Compound; Symmetry; Functional; Result
La2Pt3Zn4In; P-4m2; r2SCAN meta-GGA; "reflectance at a wavelength of 450 nm 43 %; reflectance at a wavelength of 550 nm 52 %; reflectance at a wavelength of 633 nm 60 %; reflectance at a wavelength of 650 nm 61 %"
CsLaMnS3; Cmcm; r2SCAN+rVV10; "ΔE_hull 33 meV per atom; energy of cohesion 4.78 eV/atom; density 3.93 g/cm³"
Sc6SbAs5; C2/m; r2SCAN meta-GGA; "average net Bader charge per Sc atom 1.66 e; average net Bader charge per Sb atom -1.49 e; average net Bader charge per As atom -1.69 e"
C14H13BrN2O2S; P-1; r2SCAN + spin-orbit coupling; "spin splitting of the valence band 0.00 meV; valence-band spin-splitting constant 0.00 eV Å; conduction-electron spin splitting 0.00 meV; spin-splitting coefficient αCB 0.00 eV Å"
BaMnCl6; C2/c; r2SCAN+U+rVV10; "number of electrons in occupied 5p states per Ba atom 6.0; occupied Ba 5p band center relative to the valence band maximum -10.69 eV; number of electrons in occupied 3d states per Mn atom 5.0; occupied Mn 3d band center relative to the valence band maximum -3.80 eV; number of electrons in occupied 3p states per Cl atom 5.5; occupied Cl 3p band center relative to the valence band maximum -1.61 eV"
LaPt5Si3; Cmcm; r2SCAN meta-GGA; "plasma frequency 3.08 eV; RMS Fermi velocity 4.52 ×10⁵ m/s; ρλ 25.7 ×10⁻¹⁶ Ω m²; minimum unscreened plasma frequency 2.48 eV; ħω_p (max) 3.85 eV; ρλ along the most favorable axis 18.1 ×10⁻¹⁶ Ω m²"
Zr3TiSb4; R3; r2SCAN meta-GGA; "avg. Bader vol. (Zr) 16.4 Å^3; avg. Bader vol. (Ti) 13.4 Å^3; avg. Bader vol. (Sb) 28.5 Å^3"
NaCuUSe3; Cmcm; r2SCAN meta-GGA; "dNN(Cu–Se) 2.41 Å; dNN(U–Se) 2.85 Å; dNN(Na–Se) 3.12 Å"
C4H7AsO2S2; Fdd2; r2SCAN+rVV10; "number of electrons in occupied 4p states per As atom 2.3; occupied As 4p band center relative to the valence band maximum -3.48 eV; number of electrons in occupied 2p states per O atom 4.7; occupied O 2p band center relative to the valence band maximum -4.14 eV; number of electrons in occupied 3p states per S atom 4.2; occupied S 3p band center relative to the valence band maximum -2.14 eV"
YSc2Ir; Cmcm; r2SCAN meta-GGA; net magnetic moment μ 0.23 μ_B/atom
KLiUSe3; P21/m; r2SCAN+rVV10; "plasma frequency 0.60 eV; RMS Fermi velocity 0.80 ×10⁵ m/s; ρλ 172 ×10⁻¹⁶ Ω m²; minimum unscreened plasma frequency 0.06 eV; ħω_p (max) 0.98 eV; ρλ along the most favorable axis 86.5 ×10⁻¹⁶ Ω m²"
BaNi5Si3; Cmcm; r2SCAN meta-GGA; "width of the hyperbolic region 0.00 eV; mean imaginary dielectric constant ε₂ due to interband transitions at wavelengths of 800 to 2500 nm 38"
C12H14FeN4O6; P-1; r2SCAN+rVV10 shifted to the HSE06 gap; "direct absorption onset at α = 10 μm⁻¹ 1.90 eV; ideal solar conversion efficiency of a 0.5 micron thick PV cell without phonon-assisted absorption 22.1 %"
AgCdGaTe3; Cm; r2SCAN+rVV10 shifted to the HSE06 gap; "theoretical absorption threshold measured from the band-gap energy 0.12 eV; direct absorption onset at α = 10 μm⁻¹ 2.28 eV; α at 589 nm (direct transitions only) 8.9 per μm; ideal solar conversion efficiency of a 0.5 micron thick PV cell without phonon-assisted absorption 22.1 %"
SmCu2Ge2; I4/mmm; r2SCAN meta-GGA; "number of electrons in occupied 4p states per Ge atom 3.2; occupied Ge 4p band center relative to the Fermi level -3.47 eV"
W2Rh9Ga; P4/mmm; r2SCAN meta-GGA; "shear modulus of elasticity 149 GPa; modulus of elasticity 379 GPa; Poisson ratio 0.27; density 13.5 g/cm³; hydrostatic bulk modulus 276 GPa; universal elastic anisotropy (AU) 0.25"
scandium trialuminide (ScAl3); I4/mmm; r2SCAN meta-GGA; "reflectance at a wavelength of 450 nm 56 %; reflectance at a wavelength of 550 nm 62 %; reflectance at a wavelength of 633 nm 60 %; reflectance at a wavelength of 650 nm 59 %"
KAs4O6Br; P6/mmm; r2SCAN+rVV10; "absolute value of eQV_zz/h at the arsenic nucleus 189 MHz; frequency of the uppermost As NQR line 94.6 MHz; main component Vzz of the EFG tensor at O 9.96 ×10²¹ V/m²; oxygen electric field gradient (EFG) asymmetry parameter 0.87; absolute value of eQV_zz/h at the oxygen nucleus 6.17 MHz; frequency of the uppermost O NQR line 1.67 MHz"
PaSnI6; C2/m; r2SCAN+rVV10 shifted to the HSE06 gap; "direct absorption onset at α = 1 μm⁻¹ 3.73 eV; theoretical absorption threshold measured from the band-gap energy 1.05 eV; direct absorption onset at α = 10 μm⁻¹ 4.33 eV; α at 589 nm (direct transitions only) 0.00 per μm; ideal solar conversion efficiency of a 0.5 micron thick PV cell without phonon-assisted absorption 0.9 %"
Ti4Ta3Nb4; C2/m; r2SCAN meta-GGA; "Fermi-level DOS projected onto Ti 3d orbitals (per eV per Ti atom) 1.32; Fermi-level DOS projected onto Ta 5d orbitals (per eV per Ta atom) 0.94; Fermi-level DOS projected onto Nb 4d orbitals (per eV per Nb atom) 1.15"
AgCrP2O7; P21/c; HSE06 hybrid DFT; largest absolute integrated magnetization in any Cr atomic sphere 2.44 μ_B
Ba3TiS5; I4/mcm; r2SCAN+rVV10; "shear modulus of elasticity 26.4 GPa; modulus of elasticity 66.1 GPa; Poisson ratio 0.25; density 4.19 g/cm³; hydrostatic bulk modulus 44.0 GPa; universal elastic anisotropy (AU) 0.39"
Y2CuInS4; Cmcm; r2SCAN meta-GGA; "number of electrons in occupied 3p states per S atom 4.8; occupied S 3p band center relative to the valence band maximum -3.46 eV"
NaCeP4O12; P21/c; r2SCAN+U; "energy separation to the next valence band of the same spin 0.00 eV; magnitude of the VBM offset between spin channels 2.97 eV"
NbNi3Au2; Cmmm; r2SCAN meta-GGA; g(EF) 0.57 per eV per atom
Ba2LaPtO6; Fm-3m; r2SCAN meta-GGA; "imaginary part of the dielectric constant due to interband transitions at 3 eV 0.24; imaginary part of the dielectric constant due to interband transitions at 5 eV 5.5"
Zn4SiS6; Cc; r2SCAN shifted to the HSE06 gap; "static refractive index n(0) 2.35; electronic contribution to the dielectric constant 5.50; index of refraction n for 589 nm light 2.44; static electronic birefringence 0.014; optical birefringence at 589 nm 0.016; Vd 18"
TbCd2; P6/mmm; r2SCAN meta-GGA; "main component Vzz of the EFG tensor at Cd 13.6 ×10²¹ V/m²; cadmium electric field gradient (EFG) asymmetry parameter 0.00"
RbAg2F5; C2/c; r2SCAN meta-GGA; "avg. Bader vol. (Rb) 26.8 Å^3; avg. Bader vol. (Ag) 16.1 Å^3; avg. Bader vol. (F) 15.5 Å^3"
Pd3Cu5; Cmmm; r2SCAN meta-GGA; "Fermi-level DOS projected onto Pd 4d orbitals (per eV per Pd atom) 0.27; Fermi-level DOS projected onto Cu 3d orbitals (per eV per Cu atom) 0.15"
MgCu3Si2; Immm; r2SCAN meta-GGA; "wavelength of the dip in reflectivity 570 nm; dip reflectance 33 %"
Hf4Co2Zn5; P2/m; r2SCAN meta-GGA; "Zn–Zn nearest-neighbor distance 2.49 Å; dNN(Hf–Co) 2.51 Å; dNN(Co–Zn) 2.55 Å"